Computed values

Compound; System; Method; Remark; Infrared intensity (per cell, field normal to the surface) [km/mol]
clean Mo(110) surface; band of the symmetric Si-F stretch of F bonded to Mo and Si (one mode per cell) at the reacting site before the step F* + SiF3* → SiF4 (earlier: SiF4 dissociates at its bond to F), 1.1 nm² cell; r²SCAN+rVV10; not checked against measurements; 17
clean Ru(0001) surface; band of the antisymmetric C-H stretch of CH3 bonded to N (2 modes per cell) at the reacting site after the step NMe2* → NMe* + CH3* (earlier: NMe2 is adsorbed alone), 1.0 nm² cell; rev-vdW-DF2; "not checked against measurements; the product may have lower forms"; 0.0
amorphous SiO₂ surface carrying 4.1 × 10¹⁴ OH/cm²; "band of the Si-O stretch of OH bonded to Si (mixed with the motion of the slab's own bonds; one mode per cell) at the reacting site after the step O-H* + (O)2Hf(C5H5)(NMe2)* → (O)3Hf(C5H5)* + HNMe2 (earlier: HfCp(NMe2)3 binds at O-H and loses NMe2 as HNMe2, then the grafted group loses NMe2 as HNMe2 to another O-H), 1.5 nm² cell"; rev-vdW-DF2; "not checked against measurements; one small patch, and a learned potential made the glass; the product may have lower forms"; 0.7
otherwise H-terminated Si(110); "band of the Si-Cl stretch of Cl bonded to Si (mixed with the motion of the slab's own bonds; one mode per cell) at the reacting site after the step GaCl3(g) → GaCl2* + Cl* (at two bonded surface atoms (bare Si and bare Si)), 1.3 nm² cell"; rev-vdW-DF2; "not checked against measurements; the product may have lower forms"; 7.0